GGA-PBE gives Ga2InSc3N6 (C2/m) (remark: doubtful: it includes the strain energy of another functional's geometry) an energy of mixing ΔE_mix (reference states: ScInN2 and ScGaN2, both in space group R-3m) of 18.22 meV atom⁻¹.